We ran r2SCAN meta-GGA on Mo5Cr3 (space group Cmmm) and found that its incompressibility is 225 GPa.